(001) TaPt2 surface (Pnma, No. 62), 12.8 Å thin film by r²SCAN -> density of states within about 0.2 eV of the Fermi level 0.471 states/eV per atom
Zr3Co2PdAl3 (P-62m, No. 189) by PBEsol -> density of states within about 0.2 eV of the Fermi level 0.552 states/eV per atom, shear modulus (Hill average) 64.00 GPa, Young's modulus (Hill average) 168.4 GPa, elastic constant C11 237.0 GPa, elastic constant C12 87.83 GPa, elastic constant C13 135.3 GPa
YMnPdSi2, film with its surfaces parallel to the (100) planes, around 8 angstroms thick, outermost manganese swapped out for iron by PBEsol (remark: doubtful) -> density of states within about 0.2 eV of the Fermi level 0.644 states/eV per atom, spin polarisation near the Fermi level 12.15 %, largest spin moment on one atom 2.399 μB
CrAl2, film with its surfaces parallel to the (001) planes, around 12 angstroms thick, outermost aluminum swapped out for gallium by HSE06 -> density of states within about 0.2 eV of the Fermi level 0.345 states/eV per atom, spin polarisation near the Fermi level -25.11 %, largest spin moment on one atom 3.724 μB